Relaxed structures from a DFT study of interstitial Si at the C core of the 90° Shockley partial in SiC (F-43m)

They can include metastable forms and reference structures, such as a clean host or a free molecule. Learned potentials proposed many of the starting structures, and made any amorphous part.

The defect in the dipole's cell (C288Si289), relaxed in r2SCAN:
577
Lattice="15.0888 -15.1411 0.0158 16.9147 15.1411 -0.0209 0 0 12.3218" pbc="T T T"
Si 17.471 -12.288 0.011
C 8.46 -7.853 0.008
C 15.626 -5.373 0.006
C 20.895 -5.409 0.004
Si 22.655 -4.811 0.007
Si 6.599 -4.694 0.007
Si 17.407 -4.748 0.004
C 22.652 -2.952 0.012
C 17.492 -2.88 0.005
C 27.828 -2.863 0.003
C 6.522 -2.804 0.004
Si 24.357 -2.256 0.034
Si 2.878 -2.2 0.01
Si 14.014 -2.194 0.003
C 24.23 -0.351 0.032
C 2.626 -0.311 0.033
C 14.27 -0.312 0.004
Si 0.827 0.322 0.006
Si 6.054 0.359 0.016
C 21.887 2.104 -0.003
C 16.287 2.207 0.002
Si 18.105 2.82 0.001
Si 23.676 2.812 0.001
Si 12.826 2.905 0.001
C 18.167 4.72 0.001
C 23.609 4.715 0.002
C 12.869 4.773 0.002
Si 19.97 5.326 0.002
Si 14.633 5.382 0
Si 25.396 5.377 -0.01
C 9.34 7.249 -0.009
C 19.977 7.235 -0.002
C 14.636 7.264 0
Si 11.103 7.861 0.001
Si 16.404 7.887 -0.004
Si 21.762 7.879 -0.001
C 11.077 9.729 0.007
C 16.363 9.777 -0.008
C 21.732 9.783 -0.008
Si 12.818 10.388 -0.004
Si 18.13 10.405 -0.011
C 18.033 12.296 -0.016
Si 10.904 0.507 0.138
Si 8.81 0.509 1.167
C 9.401 -2.728 1.448
Si 25.166 0.418 1.364
C 13.077 -12.921 1.548
C 14.753 -10.402 1.548
C 20.038 -10.371 1.53
Si 16.517 -9.774 1.547
Si 11.189 -9.744 1.549
C 16.487 -7.893 1.546
C 21.776 -7.884 1.536
C 11.154 -7.848 1.544
Si 18.253 -7.267 1.544
Si 23.545 -7.288 1.543
Si 12.944 -7.232 1.546
C 18.261 -5.397 1.547
C 23.531 -5.431 1.548
C 7.548 -5.294 1.543
C 12.961 -5.339 1.547
Si 20.025 -4.793 1.547
Si 9.363 -4.654 1.506
Si 14.761 -4.725 1.546
Si 16.662 -2.211 1.538
Si 26.954 -2.234 1.542
Si 11.325 -2.146 1.526
C 16.879 -0.327 1.542
C 26.848 -0.331 1.496
Si 18.725 0.264 1.473
Si 30.205 0.325 1.525
C 3.27 2.225 1.534
C 13.648 2.224 1.54
C 18.994 2.167 1.524
C 24.655 2.236 1.547
C 8.451 2.324 1.467
Si 20.862 2.734 1.513
Si 15.432 2.847 1.539
Si 4.991 2.901 1.516
Si 26.429 2.889 1.542
Si 10.203 2.952 1.524
C 15.5 4.738 1.539
C 20.881 4.665 1.527
C 10.223 4.803 1.535
C 26.324 4.766 1.533
Si 22.682 5.311 1.545
Si 6.703 5.4 1.506
Si 11.992 5.391 1.539
Si 17.284 5.359 1.535
C 22.679 7.241 1.539
C 11.987 7.26 1.542
C 17.295 7.254 1.535
Si 13.747 7.887 1.537
Si 19.078 7.878 1.533
C 13.707 9.77 1.535
C 19.043 9.779 1.53
Si 15.462 10.404 1.53
Si 20.822 10.424 1.53
C 15.369 12.293 1.521
Si 17.115 12.931 1.522
C 16.907 14.824 1.522
Si 14.838 -12.29 1.551
Si 7.551 -7.224 1.552
Si 25.282 -4.81 1.553
C 20.066 -2.935 1.555
C 25.244 -2.929 1.562
C 3.826 -2.818 1.553
C 14.85 -2.838 1.551
Si 21.807 -2.37 1.561
Si 5.61 -2.146 1.567
C 5.342 -0.259 1.614
C 11.741 -0.296 1.588
Si 3.491 0.34 1.565
Si 13.484 0.331 1.559
C 22.066 -0.542 1.676
Si 23.638 -0.417 2.609
C 9.085 -0.275 2.891
Si 8.594 -2.102 3.02
Si 7.584 2.948 3.015
C 7.586 4.803 3.042
C 15.73 -12.927 3.092
Si 17.478 -12.289 3.094
C 12.086 -10.391 3.09
C 17.404 -10.407 3.088
Si 13.861 -9.765 3.089
Si 19.156 -9.768 3.082
C 8.449 -7.873 3.091
C 13.831 -7.876 3.086
C 19.128 -7.9 3.084
Si 15.61 -7.254 3.086
Si 20.89 -7.291 3.082
Si 10.244 -7.216 3.081
C 15.629 -5.369 3.087
C 20.881 -5.438 3.089
C 10.251 -5.294 3.069
Si 22.644 -4.878 3.1
Si 12.072 -4.696 3.086
Si 17.408 -4.747 3.085
Si 6.65 -4.639 3.089
C 22.63 -3.046 3.113
C 17.487 -2.864 3.09
C 27.836 -2.866 3.08
C 12.145 -2.801 3.098
C 6.642 -2.671 3.09
Si 19.263 -2.251 3.085
Si 2.871 -2.202 3.087
Si 13.999 -2.189 3.092
C 19.429 -0.365 3.085
C 2.636 -0.31 3.089
C 14.261 -0.306 3.117
C 29.377 -0.315 3.073
Si 21.176 0.234 3.08
Si 0.842 0.322 3.077
Si 16.066 0.318 3.087
Si 27.577 0.326 3.063
Si 10.856 0.35 3.091
C 21.694 2.1 3.092
C 11.016 2.242 3.058
C 16.289 2.208 3.076
C 27.32 2.221 3.083
C 5.829 2.35 3.068
Si 23.621 2.691 3.122
Si 18.103 2.821 3.06
Si 12.792 2.86 3.074
Si 29.093 2.857 3.075
C 23.584 4.642 3.093
C 12.849 4.744 3.077
C 18.171 4.721 3.07
Si 19.973 5.331 3.063
Si 25.379 5.347 3.078
Si 9.347 5.404 3.07
Si 14.623 5.367 3.076
C 19.986 7.246 3.068
C 9.339 7.261 3.075
C 14.629 7.253 3.075
Si 11.102 7.87 3.08
Si 16.4 7.881 3.073
Si 21.777 7.894 3.072
C 11.074 9.742 3.086
C 16.359 9.771 3.069
C 21.763 9.821 3.069
Si 12.821 10.387 3.074
Si 18.127 10.401 3.068
C 18.028 12.293 3.063
Si 14.477 12.931 3.062
Si 24.379 -2.528 3.155
Si 6.019 0.5 3.217
C 23.437 -0.325 4.339
Si 8.108 0.512 4.252
C 13.076 -12.926 4.638
Si 14.838 -12.292 4.636
C 14.752 -10.404 4.631
C 20.037 -10.368 4.631
Si 11.168 -9.765 4.628
Si 16.517 -9.773 4.629
C 11.144 -7.863 4.621
C 16.489 -7.89 4.627
C 21.779 -7.887 4.621
Si 18.255 -7.263 4.624
Si 23.547 -7.292 4.636
Si 7.545 -7.231 4.63
Si 12.938 -7.241 4.624
C 18.267 -5.387 4.627
C 23.541 -5.438 4.643
C 7.545 -5.301 4.629
C 12.96 -5.349 4.622
Si 20.034 -4.787 4.629
Si 9.358 -4.66 4.621
Si 14.759 -4.73 4.626
C 20.081 -2.914 4.635
C 3.808 -2.838 4.621
C 14.852 -2.843 4.628
C 9.392 -2.733 4.619
Si 26.956 -2.251 4.616
Si 16.656 -2.211 4.627
Si 5.575 -2.148 4.627
C 22.012 -0.483 4.62
C 26.71 -0.36 4.553
C 16.873 -0.326 4.633
Si 3.428 0.331 4.649
Si 18.656 0.304 4.625
Si 30.219 0.321 4.606
C 3.264 2.225 4.624
C 13.636 2.226 4.62
C 18.948 2.19 4.615
C 8.444 2.321 4.55
Si 15.427 2.846 4.615
Si 20.785 2.801 4.609
Si 26.381 2.832 4.633
Si 4.988 2.906 4.621
Si 10.199 2.905 4.597
C 15.498 4.737 4.617
C 20.852 4.702 4.612
C 26.298 4.728 4.617
C 10.22 4.772 4.604
Si 22.662 5.318 4.617
Si 6.704 5.395 4.594
Si 11.987 5.38 4.617
Si 17.284 5.356 4.612
C 17.293 7.25 4.612
C 22.672 7.243 4.612
C 11.984 7.252 4.619
Si 13.747 7.877 4.615
Si 19.076 7.873 4.609
C 13.71 9.757 4.61
C 19.039 9.77 4.607
Si 15.464 10.397 4.609
Si 20.816 10.414 4.607
C 15.374 12.287 4.602
Si 17.12 12.929 4.605
C 16.93 14.824 4.604
Si 25.295 -4.83 4.666
C 25.27 -2.962 4.696
Si 21.839 -2.374 4.654
Si 11.279 -2.15 4.652
C 5.169 -0.286 4.682
C 11.556 -0.265 4.697
Si 13.415 0.343 4.651
C 24.6 2.15 4.722
Si 24.991 0.296 5.103
C 7.827 -0.284 5.96
C 10.263 -5.326 6.149
Si 8.314 -2.137 6.093
C 29.371 -0.334 6.133
Si 27.574 0.264 6.107
C 21.659 2.149 6.144
C 5.881 2.253 6.145
Si 7.594 2.933 6.102
C 7.585 4.787 6.127
Si 9.35 5.385 6.145
C 21.731 9.782 6.148
Si 18.131 10.4 6.15
C 18.035 12.291 6.147
Si 14.473 12.91 6.141
C 15.731 -12.927 6.177
Si 17.475 -12.286 6.175
C 12.066 -10.41 6.17
C 17.406 -10.399 6.169
Si 13.848 -9.774 6.17
Si 19.156 -9.746 6.163
C 8.443 -7.88 6.171
C 13.823 -7.881 6.167
C 19.138 -7.874 6.164
Si 15.606 -7.255 6.167
Si 20.906 -7.262 6.162
Si 10.24 -7.236 6.162
C 15.628 -5.367 6.168
C 20.919 -5.389 6.166
Si 22.692 -4.798 6.183
Si 6.598 -4.696 6.167
Si 12.079 -4.712 6.163
Si 17.411 -4.741 6.168
C 17.493 -2.855 6.17
C 22.742 -2.911 6.186
C 27.839 -2.904 6.155
C 6.521 -2.805 6.165
C 12.175 -2.822 6.163
Si 2.88 -2.202 6.172
Si 14.007 -2.196 6.168
Si 19.276 -2.231 6.171
C 2.633 -0.313 6.2
C 14.262 -0.313 6.171
C 19.49 -0.342 6.154
Si 0.839 0.321 6.178
Si 16.055 0.321 6.167
Si 21.293 0.264 6.157
Si 6.055 0.358 6.178
C 16.275 2.209 6.162
C 27.287 2.161 6.165
C 11.074 2.351 6.154
Si 18.082 2.834 6.16
Si 23.529 2.759 6.197
Si 29.066 2.836 6.158
Si 12.828 2.905 6.16
C 18.16 4.726 6.158
C 23.551 4.68 6.167
C 12.87 4.774 6.16
Si 19.959 5.342 6.156
Si 25.356 5.335 6.156
Si 14.635 5.381 6.159
C 9.343 7.238 6.153
C 19.972 7.242 6.154
C 14.636 7.262 6.158
Si 11.105 7.853 6.167
Si 16.405 7.883 6.155
Si 21.76 7.878 6.153
C 11.08 9.716 6.184
C 16.363 9.772 6.151
Si 12.825 10.363 6.153
Si 24.51 -2.308 6.296
Si 10.905 0.507 6.3
C 25.107 -0.489 6.815
Si 8.81 0.508 7.328
C 26.604 -0.49 7.519
C 9.4 -2.73 7.609
C 22.094 -0.391 7.634
C 8.452 2.322 7.628
C 13.073 -12.933 7.707
Si 14.834 -12.294 7.711
C 14.749 -10.405 7.708
C 20.039 -10.371 7.691
Si 11.14 -9.799 7.708
Si 16.516 -9.772 7.708
C 11.13 -7.883 7.704
C 16.491 -7.887 7.706
C 21.777 -7.888 7.697
Si 12.929 -7.251 7.707
Si 18.259 -7.255 7.705
Si 23.546 -7.301 7.706
Si 7.545 -7.227 7.712
C 23.538 -5.456 7.711
C 12.954 -5.351 7.708
C 18.278 -5.376 7.704
C 7.546 -5.296 7.704
Si 20.05 -4.762 7.706
Si 9.361 -4.657 7.667
Si 14.757 -4.729 7.709
C 20.116 -2.881 7.699
C 3.827 -2.82 7.714
C 14.849 -2.838 7.713
Si 21.885 -2.281 7.707
Si 26.963 -2.331 7.711
Si 16.659 -2.208 7.713
Si 5.61 -2.147 7.728
Si 11.322 -2.148 7.689
C 16.878 -0.321 7.712
Si 3.496 0.34 7.728
Si 13.481 0.332 7.726
Si 18.685 0.305 7.709
Si 30.187 0.314 7.681
C 3.274 2.225 7.696
C 13.649 2.225 7.704
C 18.951 2.193 7.704
Si 26.277 2.731 7.698
Si 15.432 2.85 7.71
Si 20.785 2.804 7.706
Si 4.993 2.901 7.678
Si 10.204 2.949 7.686
C 15.501 4.74 7.703
C 20.851 4.706 7.702
C 26.251 4.669 7.69
C 10.225 4.798 7.697
Si 22.656 5.333 7.709
Si 6.703 5.397 7.667
Si 11.993 5.386 7.701
Si 17.286 5.358 7.705
C 11.989 7.252 7.708
C 17.295 7.252 7.699
C 22.669 7.253 7.697
Si 13.748 7.879 7.701
Si 19.078 7.877 7.698
C 13.709 9.759 7.701
C 19.044 9.776 7.694
Si 15.462 10.395 7.693
Si 20.822 10.423 7.691
C 15.368 12.282 7.684
Si 17.112 12.926 7.685
C 16.898 14.819 7.683
Si 25.285 -4.845 7.759
C 25.261 -3.007 7.821
C 5.345 -0.26 7.776
C 11.74 -0.297 7.751
C 24.374 2.113 7.766
Si 23.851 0.238 7.944
C 9.085 -0.275 9.053
Si 27.432 0.272 9.144
C 15.732 -12.928 9.248
C 12.065 -10.414 9.244
C 17.404 -10.405 9.246
Si 13.847 -9.777 9.245
Si 19.157 -9.765 9.241
C 8.446 -7.876 9.249
C 13.825 -7.884 9.245
C 19.13 -7.895 9.242
Si 15.608 -7.256 9.245
Si 20.892 -7.281 9.238
Si 10.238 -7.223 9.24
C 15.633 -5.368 9.245
C 20.889 -5.428 9.242
C 10.25 -5.298 9.229
Si 22.652 -4.857 9.24
Si 12.071 -4.699 9.247
Si 17.416 -4.739 9.246
Si 6.649 -4.637 9.25
C 22.652 -3.038 9.227
C 17.506 -2.855 9.244
Si 2.87 -2.203 9.248
Si 19.293 -2.231 9.244
Si 8.593 -2.101 9.181
C 2.634 -0.312 9.248
C 19.518 -0.347 9.239
C 29.295 -0.33 9.184
Si 0.838 0.321 9.233
Si 21.313 0.254 9.194
C 21.673 2.142 9.249
C 11.017 2.241 9.221
C 27.273 2.173 9.206
C 5.83 2.349 9.229
Si 29.057 2.829 9.213
Si 7.584 2.946 9.176
Si 12.793 2.859 9.239
C 12.85 4.742 9.241
C 18.17 4.724 9.248
C 7.586 4.8 9.202
Si 25.361 5.341 9.234
Si 9.347 5.4 9.232
Si 14.624 5.367 9.243
C 19.985 7.248 9.242
C 9.339 7.253 9.238
C 14.629 7.252 9.241
Si 16.4 7.879 9.239
Si 21.775 7.9 9.238
C 16.36 9.77 9.234
C 21.762 9.824 9.231
Si 12.82 10.369 9.248
Si 18.127 10.399 9.231
C 18.028 12.29 9.224
Si 14.463 12.919 9.219
Si 17.479 -12.288 9.253
C 27.837 -2.892 9.264
C 12.145 -2.802 9.258
C 6.642 -2.671 9.251
Si 24.336 -2.354 9.338
Si 14 -2.188 9.257
C 14.264 -0.305 9.28
Si 16.072 0.32 9.27
Si 10.855 0.35 9.253
C 16.289 2.211 9.251
Si 18.105 2.824 9.263
Si 23.54 2.78 9.291
C 23.554 4.696 9.262
Si 19.971 5.335 9.254
Si 11.105 7.854 9.253
C 11.082 9.711 9.272
Si 6.02 0.499 9.379
C 23.835 -0.536 9.658
Si 8.107 0.512 10.414
C 22.359 -0.544 10.471
Si 21.856 -2.343 10.747
C 26.729 -0.346 10.739
Si 30.183 0.319 10.734
C 8.444 2.322 10.712
C 16.908 14.824 10.746
C 13.066 -12.928 10.775
Si 14.832 -12.295 10.785
C 14.749 -10.406 10.786
C 20.036 -10.369 10.79
Si 11.172 -9.762 10.783
Si 16.515 -9.774 10.786
C 11.148 -7.859 10.779
C 16.488 -7.891 10.785
C 21.776 -7.886 10.779
Si 18.255 -7.261 10.782
Si 23.543 -7.285 10.791
Si 7.549 -7.222 10.789
Si 12.94 -7.24 10.784
C 18.27 -5.387 10.784
C 23.529 -5.431 10.795
C 7.547 -5.296 10.788
C 12.963 -5.347 10.781
Si 20.038 -4.777 10.78
Si 25.277 -4.805 10.816
Si 9.36 -4.656 10.78
Si 14.763 -4.728 10.786
C 20.096 -2.91 10.776
C 25.233 -2.94 10.847
C 3.808 -2.837 10.783
C 14.86 -2.843 10.786
C 9.393 -2.731 10.779
Si 16.673 -2.209 10.791
Si 26.929 -2.244 10.786
Si 5.574 -2.148 10.788
Si 11.281 -2.149 10.813
C 5.167 -0.286 10.843
C 16.909 -0.326 10.785
Si 3.426 0.331 10.808
Si 13.417 0.344 10.814
Si 18.756 0.269 10.831
Si 24.936 0.291 10.832
C 3.263 2.225 10.783
C 13.636 2.227 10.785
C 18.988 2.175 10.802
C 24.604 2.184 10.784
Si 20.842 2.749 10.815
Si 15.428 2.846 10.786
Si 26.379 2.84 10.76
Si 4.987 2.906 10.781
Si 10.198 2.905 10.759
C 15.497 4.738 10.783
C 20.873 4.68 10.799
C 26.306 4.738 10.768
C 10.22 4.772 10.768
Si 22.667 5.342 10.795
Si 6.703 5.397 10.752
Si 11.988 5.376 10.782
Si 17.284 5.357 10.784
C 11.988 7.244 10.787
C 17.293 7.251 10.779
C 22.672 7.259 10.781
Si 13.747 7.878 10.783
Si 19.076 7.874 10.779
C 13.711 9.76 10.784
C 19.039 9.772 10.772
Si 15.463 10.401 10.772
Si 20.816 10.415 10.771
C 15.37 12.291 10.762
Si 17.115 12.93 10.762
C 11.556 -0.264 10.858
C 7.826 -0.283 12.122
C 15.723 -12.927 12.331
C 12.084 -10.389 12.327
C 17.402 -10.403 12.328
Si 13.86 -9.765 12.328
Si 19.153 -9.751 12.322
C 13.829 -7.875 12.327
C 19.13 -7.883 12.324
Si 15.608 -7.255 12.327
Si 20.895 -7.271 12.319
Si 10.255 -7.217 12.32
C 10.27 -5.313 12.308
Si 12.085 -4.705 12.322
C 12.179 -2.817 12.322
Si 19.282 -2.229 12.32
Si 8.314 -2.136 12.254
C 19.531 -0.427 12.312
C 29.39 -0.319 12.288
Si 22.315 0.203 12.267
Si 16.076 0.314 12.317
Si 27.613 0.32 12.256
C 27.32 2.217 12.302
C 5.881 2.254 12.305
C 11.073 2.352 12.315
Si 7.593 2.935 12.263
Si 29.092 2.858 12.303
C 7.584 4.791 12.287
Si 9.348 5.392 12.306
Si 14.472 12.927 12.298
